Calculated properties

Task: estimate the r²SCAN result for a vacancy on the Al sublattice paired with a vacancy on the O sublattice (V_{Al}–V_{O}) in rhombohedral perovskite LaAlO3 (most stable configuration of each charge state) (remark: rough, as the host's stress is far from linear; not checked against measurements).
Answer: P_min (q = -1, E_F at VBM), lowest principal value of the elastic dipole tensor P_ij (P > 0 for expansion) 1.0 eV, middle of the three eigenvalues of the elastic dipole P, charge state q = -1, Fermi level pinned at the VBM, P > 0 for expansion 4.6 eV and highest elastic dipole principal value for the defect with charge -1, Fermi level at the top of the valence band (expansion positive) 7.7 eV

Task: estimate the r²SCAN result for C on N's site next to Ge on Al's site in wurtzite AlN (P63mc) (in its lowest form at each charge) (remark: not checked against measurements).
Answer: P_min (q = -2, E_F at VBM), lowest principal value of the elastic dipole tensor P_ij (P > 0 for expansion) 8.0 eV, middle of the three eigenvalues of the elastic dipole P, charge state q = -2, Fermi level pinned at the VBM, P > 0 for expansion 20.6 eV and highest elastic dipole principal value for the defect with charge -2, Fermi level at the top of the valence band (expansion positive) 21.5 eV

Q: What does r²SCAN give for interstitial Zr in 4H-SiC (P63mc) (in the lowest form on its migration path) (remark: the supercell may bias an open shell's anisotropy; not checked against measurements)?
A: The lowest principal elastic dipole moment at charge 0 (positive sign: defect expands the lattice) is 26.1 eV, the P_2 (q = 0), elastic dipole tensor eigenvalue with P_1 ≤ P_2 ≤ P_3 (positive for expansion) is 29.1 eV and the elastic dipole tensor, max. principal value (q = 0, > 0 for expansion) is 43.3 eV.

Q: What does PBEsol give for the Cr interstitial (Cr_{i}) in diamond (C) (at the global minimum of its migration energy profile) (remark: a rival form or path lies close; the same calculation in r2SCAN missed its lab check)?
A: The lowest principal elastic dipole moment at charge 0 (positive sign: defect expands the lattice) is 24.1 eV, the P_2 (q = 0), elastic dipole tensor eigenvalue with P_1 ≤ P_2 ≤ P_3 (positive for expansion) is 46.8 eV and the elastic dipole tensor, max. principal value (q = 0, > 0 for expansion) is 72.5 eV.

Q: What does PBEsol give for a substitutional Si atom paired with a single vacancy (Si_{Ir}–V_{Ir}) in face-centered cubic Ir (at the global minimum of its migration energy profile) (remark: this method missed its lab check)?
A: The minimum principal component of the elastic dipole tensor (positive = expansive) is -16.6 eV, the intermediate eigenvalue of the elastic dipole tensor (positive for lattice expansion) is -15.7 eV and the largest eigenvalue of the defect force-dipole tensor (positive when the defect expands the lattice) is -15.3 eV.

Task: estimate the HSE06 result for As on Zr's site in monoclinic ZrO2 (P21/c) (in its lowest form at each charge) (remark: not checked against measurements).
Answer: P_min (q = +1, E_F at VBM), lowest principal value of the elastic dipole tensor P_ij (P > 0 for expansion) -18.2 eV, middle of the three eigenvalues of the elastic dipole P, charge state q = +1, Fermi level pinned at the VBM, P > 0 for expansion -5.6 eV and highest elastic dipole principal value for the defect with charge +1, Fermi level at the top of the valence band (expansion positive) 3.9 eV

Task: estimate the PBEsol result for a Ni substitutional on Al (Ni_{Al}) in theta-CuAl2 (I4/mcm, No. 140) (remark: not checked against measurements).
Answer: minimum principal component of the elastic dipole tensor (positive = expansive) -7.8 eV, intermediate eigenvalue of the elastic dipole tensor (positive for lattice expansion) -5.3 eV and largest eigenvalue of the defect force-dipole tensor (positive when the defect expands the lattice) -1.9 eV

Q: What does HSE06 give for interstitial As in alpha-quartz GeO2 (P3121) (in the lowest form on its migration path) (remark: a rival form or path lies close; not checked against measurements)?
A: The P_min (q = +3, E_F at VBM), lowest principal value of the elastic dipole tensor P_ij (P > 0 for expansion) is -2.4 eV, the middle of the three eigenvalues of the elastic dipole P, charge state q = +3, Fermi level pinned at the VBM, P > 0 for expansion is -1.2 eV and the highest elastic dipole principal value for the defect with charge +3, Fermi level at the top of the valence band (expansion positive) is 7.3 eV.

Task: estimate the HSE06 result for a Li substitutional on Mg (Li_{Mg}) in rock salt MgO (most stable configuration of each charge state) (remark: the supercell may bias an open shell's anisotropy; not checked against measurements).
Answer: lowest principal elastic dipole moment at charge 0 (positive sign: defect expands the lattice) 0.1 eV, P_2 (q = 0), elastic dipole tensor eigenvalue with P_1 ≤ P_2 ≤ P_3 (positive for expansion) 0.1 eV and elastic dipole tensor, max. principal value (q = 0, > 0 for expansion) 0.9 eV

Task: estimate the HSE06 result for C on Si's site in beta-Si3N4 (P63/m) (in its lowest form at each charge) (remark: not checked against measurements).
Answer: P_min (q = -2, E_F at VBM), lowest principal value of the elastic dipole tensor P_ij (P > 0 for expansion) -8.5 eV, middle of the three eigenvalues of the elastic dipole P, charge state q = -2, Fermi level pinned at the VBM, P > 0 for expansion -6.8 eV and highest elastic dipole principal value for the defect with charge -2, Fermi level at the top of the valence band (expansion positive) 6.7 eV

Task: estimate the HSE06 result for a C substitutional on O paired with the Li interstitial (C_{O}–Li_{i}) in monoclinic HfO2 (most stable configuration of each charge state) (remark: not checked against measurements).
Answer: P_min (q = +1, E_F at VBM), lowest principal value of the elastic dipole tensor P_ij (P > 0 for expansion) 1.8 eV, middle of the three eigenvalues of the elastic dipole P, charge state q = +1, Fermi level pinned at the VBM, P > 0 for expansion 13.1 eV and highest elastic dipole principal value for the defect with charge +1, Fermi level at the top of the valence band (expansion positive) 22.1 eV

Task: estimate the DD-r²SCAN result for a C substitutional on Si paired with the Cu interstitial (C_{Si}–Cu_{i}) in quartz (SiO2) (P3_221, No. 154) (most stable configuration of each charge state) (remark: the supercell may bias an open shell's anisotropy; not checked against measurements).
Answer: lowest principal elastic dipole moment at charge 0 (positive sign: defect expands the lattice) -3.9 eV, P_2 (q = 0), elastic dipole tensor eigenvalue with P_1 ≤ P_2 ≤ P_3 (positive for expansion) 8.1 eV and elastic dipole tensor, max. principal value (q = 0, > 0 for expansion) 12.8 eV

Q: What does HSE06 give for the H interstitial (H_{i}) in wurtzite GaN (at the global minimum of its migration energy profile) (remark: a rival form or path lies close; not checked against measurements)?
A: The P_min (q = +1, E_F at VBM), lowest principal value of the elastic dipole tensor P_ij (P > 0 for expansion) is 8.1 eV, the middle of the three eigenvalues of the elastic dipole P, charge state q = +1, Fermi level pinned at the VBM, P > 0 for expansion is 8.1 eV and the highest elastic dipole principal value for the defect with charge +1, Fermi level at the top of the valence band (expansion positive) is 9.9 eV.

Q: What does DD-r²SCAN give for a C substitutional on O paired with a Si substitutional on Ga (C_{O}–Si_{Ga}) in β-Ga2O3 (most stable configuration of each charge state) (remark: not checked against measurements)?
A: The P_min (q = -1, E_F at VBM), lowest principal value of the elastic dipole tensor P_ij (P > 0 for expansion) is 1.4 eV, the middle of the three eigenvalues of the elastic dipole P, charge state q = -1, Fermi level pinned at the VBM, P > 0 for expansion is 2.9 eV and the highest elastic dipole principal value for the defect with charge -1, Fermi level at the top of the valence band (expansion positive) is 7.5 eV.

Task: estimate the HSEsol result for an Al substitutional on Zn paired with a vacancy on the Zn sublattice (Al_{Zn}–V_{Zn}) in wurtzite ZnO (P6_3mc, No. 186) (most stable configuration of each charge state) (remark: not checked against measurements).
Answer: lowest principal elastic dipole moment at charge 0 (positive sign: defect expands the lattice) -2.1 eV, P_2 (q = 0), elastic dipole tensor eigenvalue with P_1 ≤ P_2 ≤ P_3 (positive for expansion) -1.8 eV and elastic dipole tensor, max. principal value (q = 0, > 0 for expansion) 0.1 eV

Task: estimate the HSE06 result for an As-on-In antisite (As_{In}) in CuAu-type InGaAs2 (chemically ordered alloy, most stable configuration at every charge state) (remark: not checked against measurements).
Answer: P_min (q = +1, E_F at VBM), lowest principal value of the elastic dipole tensor P_ij (P > 0 for expansion) -2.4 eV, middle of the three eigenvalues of the elastic dipole P, charge state q = +1, Fermi level pinned at the VBM, P > 0 for expansion 0.2 eV and highest elastic dipole principal value for the defect with charge +1, Fermi level at the top of the valence band (expansion positive) 0.2 eV

Task: estimate the r²SCAN result for a N substitutional on O paired with a vacancy on the In sublattice (N_{O}–V_{In}) in InGaZnO4 (P2/m, No. 10) (chemically ordered cations, lowest-energy relaxed structure in each charge state) (remark: depends on the cell's size; not checked against measurements).
Answer: P_min (q = +2, E_F at VBM), lowest principal value of the elastic dipole tensor P_ij (P > 0 for expansion) -1.1 eV, middle of the three eigenvalues of the elastic dipole P, charge state q = +2, Fermi level pinned at the VBM, P > 0 for expansion 10.7 eV and highest elastic dipole principal value for the defect with charge +2, Fermi level at the top of the valence band (expansion positive) 25.1 eV

Task: estimate the HSE06 result for a vacancy on the Si sublattice (V_{Si}) in HfSiO4 (I4_1/amd, No. 141) (most stable configuration of each charge state) (remark: a doubtful state; not checked against measurements).
Answer: P_min (q = -4, E_F at VBM), lowest principal value of the elastic dipole tensor P_ij (P > 0 for expansion) 6.2 eV, middle of the three eigenvalues of the elastic dipole P, charge state q = -4, Fermi level pinned at the VBM, P > 0 for expansion 7.9 eV and highest elastic dipole principal value for the defect with charge -4, Fermi level at the top of the valence band (expansion positive) 22.4 eV

Q: What does HSE06 give for the Ti interstitial (Ti_{i}) in alpha-Ge (most stable configuration of each charge state)?
A: The P_min (q = +2, E_F at VBM), lowest principal value of the elastic dipole tensor P_ij (P > 0 for expansion) is 7.2 eV, the middle of the three eigenvalues of the elastic dipole P, charge state q = +2, Fermi level pinned at the VBM, P > 0 for expansion is 7.2 eV and the highest elastic dipole principal value for the defect with charge +2, Fermi level at the top of the valence band (expansion positive) is 7.8 eV.

Task: estimate the HSE06 result for interstitial Cu in α-Al2O3 (R-3c) (in its lowest form at each charge) (remark: not checked against measurements).
Answer: P_min (q = +1, E_F at VBM), lowest principal value of the elastic dipole tensor P_ij (P > 0 for expansion) 11.1 eV, middle of the three eigenvalues of the elastic dipole P, charge state q = +1, Fermi level pinned at the VBM, P > 0 for expansion 11.1 eV and highest elastic dipole principal value for the defect with charge +1, Fermi level at the top of the valence band (expansion positive) 28.4 eV

Q: What does HSE06 give for a Si substitutional on La (Si_{La}) in A-La2O3 (most stable configuration of each charge state) (remark: not checked against measurements)?
A: The P_min (q = -1, E_F at VBM), lowest principal value of the elastic dipole tensor P_ij (P > 0 for expansion) is 1.7 eV, the middle of the three eigenvalues of the elastic dipole P, charge state q = -1, Fermi level pinned at the VBM, P > 0 for expansion is 3.4 eV and the highest elastic dipole principal value for the defect with charge -1, Fermi level at the top of the valence band (expansion positive) is 8.6 eV.

Task: estimate the HSE06 result for the H interstitial paired with the H interstitial (H_{i}–H_{i}) in cubic Sc2O3 (most stable configuration of each charge state) (remark: not checked against measurements).
Answer: lowest principal elastic dipole moment at charge 0 (positive sign: defect expands the lattice) 3.0 eV, P_2 (q = 0), elastic dipole tensor eigenvalue with P_1 ≤ P_2 ≤ P_3 (positive for expansion) 5.3 eV and elastic dipole tensor, max. principal value (q = 0, > 0 for expansion) 6.2 eV

Q: What does HSE06 give for Mn on Si's site in Si2N2O (Cmc21) (in its lowest form at each charge) (remark: the supercell may bias an open shell's anisotropy; not checked against measurements)?
A: The lowest principal elastic dipole moment at charge 0 (positive sign: defect expands the lattice) is 0.7 eV, the P_2 (q = 0), elastic dipole tensor eigenvalue with P_1 ≤ P_2 ≤ P_3 (positive for expansion) is 2.7 eV and the elastic dipole tensor, max. principal value (q = 0, > 0 for expansion) is 8.5 eV.

Q: What does PBEsol give for a B substitutional on Si (B_{Si}) in α-MoSi2 (I4/mmm, No. 139) (remark: not checked against measurements)?
A: The minimum principal component of the elastic dipole tensor (positive = expansive) is -9.3 eV, the intermediate eigenvalue of the elastic dipole tensor (positive for lattice expansion) is -9.3 eV and the largest eigenvalue of the defect force-dipole tensor (positive when the defect expands the lattice) is -4.2 eV.

Task: estimate the DD-r²SCAN result for a vanadium substitutional on Ti in anatase (TiO2) (most stable configuration of each charge state) (remark: the supercell may bias an open shell's anisotropy; not checked against measurements).
Answer: P_min (q = -1, E_F at VBM), lowest principal value of the elastic dipole tensor P_ij (P > 0 for expansion) -0.2 eV, middle of the three eigenvalues of the elastic dipole P, charge state q = -1, Fermi level pinned at the VBM, P > 0 for expansion 3.0 eV and highest elastic dipole principal value for the defect with charge -1, Fermi level at the top of the valence band (expansion positive) 6.4 eV

Q: What does r²SCAN give for a Li substitutional on Al (Li_{Al}) in L12 Al3Sc (remark: not checked against measurements)?
A: The minimum principal component of the elastic dipole tensor (positive = expansive) is 1.0 eV, the intermediate eigenvalue of the elastic dipole tensor (positive for lattice expansion) is 1.0 eV and the largest eigenvalue of the defect force-dipole tensor (positive when the defect expands the lattice) is 1.7 eV.

Q: What does DD-r²SCAN give for interstitial Sc in diamond cubic Si (Fd-3m) (in its lowest form at each charge) (remark: the spin is unsure)?
A: The P_min (q = +1, E_F at VBM), lowest principal value of the elastic dipole tensor P_ij (P > 0 for expansion) is 8.0 eV, the middle of the three eigenvalues of the elastic dipole P, charge state q = +1, Fermi level pinned at the VBM, P > 0 for expansion is 8.0 eV and the highest elastic dipole principal value for the defect with charge +1, Fermi level at the top of the valence band (expansion positive) is 9.8 eV.

Task: estimate the r²SCAN result for a W substitutional on Hf paired with a vacancy on the Zr sublattice (W_{Hf}–V_{Zr}) in HfZrO4 (Pc, No. 7) (chemically ordered alloy, most stable configuration at every charge state) (remark: not checked against measurements).
Answer: P_min (q = -2, E_F at VBM), lowest principal value of the elastic dipole tensor P_ij (P > 0 for expansion) 3.3 eV, middle of the three eigenvalues of the elastic dipole P, charge state q = -2, Fermi level pinned at the VBM, P > 0 for expansion 7.7 eV and highest elastic dipole principal value for the defect with charge -2, Fermi level at the top of the valence band (expansion positive) 11.0 eV

Q: What does DD-r²SCAN give for the H interstitial paired with the H interstitial (H_{i}–H_{i}) in zinc blende ZnSe (most stable configuration of each charge state) (remark: not checked against measurements)?
A: The lowest principal elastic dipole moment at charge 0 (positive sign: defect expands the lattice) is 2.4 eV, the P_2 (q = 0), elastic dipole tensor eigenvalue with P_1 ≤ P_2 ≤ P_3 (positive for expansion) is 2.9 eV and the elastic dipole tensor, max. principal value (q = 0, > 0 for expansion) is 2.9 eV.

Task: estimate the DD-r²SCAN result for a Ga substitutional on Sn (Ga_{Sn}) in tetragonal rutile SnO2 (most stable configuration of each charge state) (remark: the supercell may bias an open shell's anisotropy; not checked against measurements).
Answer: lowest principal elastic dipole moment at charge 0 (positive sign: defect expands the lattice) -10.2 eV, P_2 (q = 0), elastic dipole tensor eigenvalue with P_1 ≤ P_2 ≤ P_3 (positive for expansion) -6.7 eV and elastic dipole tensor, max. principal value (q = 0, > 0 for expansion) 2.6 eV

Task: estimate the r²SCAN result for the B interstitial (B_{i}) in rock salt TaC (Fm-3m, No. 225) (at the global minimum of its migration energy profile) (remark: a rival form or path lies close; not checked against measurements).
Answer: minimum principal component of the elastic dipole tensor (positive = expansive) 10.6 eV, intermediate eigenvalue of the elastic dipole tensor (positive for lattice expansion) 10.6 eV and largest eigenvalue of the defect force-dipole tensor (positive when the defect expands the lattice) 26.5 eV

Task: estimate the PBEsol result for the He interstitial (He_{i}) in fcc Rh (at the global minimum of its migration energy profile) (remark: this method missed its lab check).
Answer: minimum principal component of the elastic dipole tensor (positive = expansive) 10.0 eV, intermediate eigenvalue of the elastic dipole tensor (positive for lattice expansion) 13.9 eV and largest eigenvalue of the defect force-dipole tensor (positive when the defect expands the lattice) 13.9 eV